DFT results

| crystal | symmetry | system | method | volume [A^3/atom] |
|---|---|---|---|---|
| tetragonal Hf3TiN4 | I4/mmm | +2.4% biaxial strain in the (001) plane | PET-MAD-S 1.6 (machine-learned potential) | 11.6 |